Calculated properties

(1 1 0)-oriented CaLaIrCu surface (space group Amm2), 8.6 Å thick by r²SCAN -> work function 3.06 eV
(10-10)-oriented Sc6PtTe2 surface (space group P-62m), 20.1 Å thick by HSE12 -> work function 3.33 eV